Si: silicon with 1 As added and 3 Si removed, in charge state −1, structure 69b827 | PBEsol | energy relative to the initial configuration: -0.28 eV